DFT results

| Compound | Space group | Functional | Result |
|---|---|---|---|
| CrBrCl2 | C2/m | HSE06 | calculated Eg^dir 3.47 eV |
| Na2Ba3(CN2)4 | P21/c | HSE06 | calculated Eg^dir 4.57 eV; calculated fundamental gap including spin–orbit effects 4.58 eV |
| CsBiVI6 | P312 | HSE06 | calculated Eg^dir 3.07 eV; calculated fundamental gap including spin–orbit effects 2.04 eV |
| K3Os(SO2)(CN)4·H2O | P-1 | HSE06 | calculated Eg^dir 3.45 eV; calculated fundamental gap including spin–orbit effects 3.35 eV; calculated direct band gap with SOC 3.35 eV |